Calculated properties

Task: estimate the r²SCAN+rVV10 result for Pca2₁ Hf<sub>0.5</sub>Zr<sub>0.5</sub>O<sub>2</sub> with Sr on 3.12% and Ta on 6.25% of the cation sites (stress-free, one quasi-random Zr15Hf14Ta2SrO64 cell, single domain, axis 1 the long one and 3 along the polarization as counted from fluorite) (remark: not checked against measurements).
Answer: elastic constant C44 90 GPa, elastic constant C55 91 GPa and elastic constant C66 129 GPa

Q: What does DFT (PBEsol) give for polar orthorhombic (Pca21) Hf0.5Zr0.5O2 with Sc on 6.25% of the cation sites and Cl on 3.12% of the anion sites (stress-free, one quasi-random Hf15Zr15Sc2O62Cl2 cell, single domain, axis 1 the long one and 3 along the polarization as counted from fluorite) (remark: not checked against measurements)?
A: The elastic constant C44 is 80 GPa, the elastic constant C55 is 82 GPa and the elastic constant C66 is 117 GPa.

Q: What does DFT (PBEsol) give for polar orthorhombic (Pca21) Hf0.5Zr0.5O2 with La on 6.25% of the cation sites and Cl on 3.12% of the anion sites (stress-free, one quasi-random Hf15Zr15La2O62Cl2 cell, single domain, axis 1 the long one and 3 along the polarization as counted from fluorite) (remark: not checked against measurements)?
A: The elastic constant C44 is 74 GPa, the elastic constant C55 is 81 GPa and the elastic constant C66 is 113 GPa.

Q: What does HSE06 hybrid DFT give for Pca2₁ Hf<sub>0.5</sub>Zr<sub>0.5</sub>O<sub>2</sub> with Ba on 6.25% and Nb on 12.5% of the cation sites (stress-free, one quasi-random Hf13Zr13Nb4Ba2O64 cell, single domain, axis 1 the long one and 3 along the polarization as counted from fluorite) (remark: not checked against measurements)?
A: The elastic constant C44 is 83 GPa, the elastic constant C55 is 58 GPa and the elastic constant C66 is 96 GPa.